## α-TeO2 (P4_12_12, tetragonal), Ba incorporated on the Te sublattice (Ba_Te)
HSE06 hybrid DFT results
d_NN(Ba–O) at q = 0: 2.51 Å
Ba displacement from the ideal lattice site, charge state 0: 0.65 Å
d_NN(Ba–O) at q = -2: 2.54 Å
Ba displacement from the ideal lattice site, charge state -2: 0.64 Å

## B-Nb2O5 (C2/c, monoclinic), Ba incorporated on the Nb sublattice (Ba_Nb)
r2SCAN meta-GGA results
d_NN(Ba–O) at q = +3: 2.49 Å
Ba displacement from the ideal lattice site, charge state +3: 0.62 Å
d_NN(Ba–O) at q = +1: 2.44 Å
Ba displacement from the ideal lattice site, charge state +1: 0.67 Å
d_NN(Ba–O) at q = 0: 2.43 Å
Ba displacement from the ideal lattice site, charge state 0: 0.65 Å

## corundum-type Ga2O3, Ba incorporated on the Ga sublattice (Ba_Ga)
DD-RSH-CAM results
remark: this charge state isn't settled
d_NN(Ba–O) at q = +2: 2.35 Å
Ba displacement from the ideal lattice site, charge state +2: 0.67 Å
d_NN(Ba–O) at q = +1: 2.29 Å
Ba displacement from the ideal lattice site, charge state +1: 0.53 Å
d_NN(Ba–O) at q = 0: 2.28 Å
Ba displacement from the ideal lattice site, charge state 0: 0.56 Å